Computed values

Compound	Symmetry	Theory	Lightness (L*)	Redness (a*)	Yellowness (b*)	CIELAB chroma
La6SbAs2P3	C2/m, no. 12	r2SCAN+rVV10	63	4	-3	6
Zn11RuLa	C2/m, no. 12	r2SCAN	81	-1	-1	1
GaSc2YC	P4/mmm, no. 123	r2SCAN	76	-2	-3	3
InTiY2N	P4/mmm, no. 123	r2SCAN	74	3	2	3